| compound | space group | system | functional | result |
|---|---|---|---|---|
| polar orthorhombic (Pca21) HfO2 with Nb on 6.25% of the cation sites and N on 3.12% of the anion sites | - | stress-free, one quasi-random Hf30Nb2O62N2 cell | r2SCAN+rVV10 | average AIM (Bader) charge of Nb 2.78 e; average AIM (Bader) charge of Hf 2.73 e; average AIM (Bader) charge of O -1.36 e; average AIM (Bader) charge of N -1.59 e |
| Nb₄N₃ | I4/mmm | - | r²SCAN | mean net atomic charge of Nb from Bader (QTAIM) analysis 1.36 e; mean net atomic charge of N from Bader (QTAIM) analysis -1.82 e |
| (Mg, Nb) co-doped monoclinic ZrO₂ (P21/c) with 3.12% Mg and 6.25% Nb on the cation sites | - | fully relaxed Zr₂₉Nb₂MgO₆₄ supercell, one special quasi-random structure | r2SCAN+rVV10 | average AIM (Bader) charge of Nb 2.88 e; average AIM (Bader) charge of Zr 2.68 e; average AIM (Bader) charge of Mg 1.78 e; average AIM (Bader) charge of O -1.33 e |
| HfO₂:(Ca,Nb) in the polar Pca2₁ phase, on 3.12% and 6.25% of cation sites respectively | - | fully relaxed Hf₂₉Nb₂CaO₆₄ supercell, one special quasi-random structure | r2SCAN+rVV10 | average AIM (Bader) charge of Nb 2.88 e; average AIM (Bader) charge of Hf 2.73 e; average AIM (Bader) charge of Ca 1.58 e; average AIM (Bader) charge of O -1.35 e |
| Hf₀.₅Zr₀.₅O₂ doped with 12.5% Nb (cation-site basis) in the polar orthorhombic Pca2_1 phase, with 3.12% cation vacancies (cation-site basis) as charge compensation | - | fully relaxed Zr₁₄Hf₁₃Nb₄O₆₄ supercell, one special quasi-random structure | r2SCAN+rVV10 | average AIM (Bader) charge of Nb 2.86 e; average AIM (Bader) charge of Hf 2.73 e; average AIM (Bader) charge of Zr 2.69 e; average AIM (Bader) charge of O -1.32 e |
| ZrO₂:(Ca,Nb) in the polar Pca2₁ phase, on 3.12% and 6.25% of cation sites respectively | - | fully relaxed Zr₂₉Nb₂CaO₆₄ supercell, one special quasi-random structure | r2SCAN+rVV10 | average AIM (Bader) charge of Nb 2.88 e; average AIM (Bader) charge of Zr 2.69 e; average AIM (Bader) charge of Ca 1.58 e; average AIM (Bader) charge of O -1.33 e |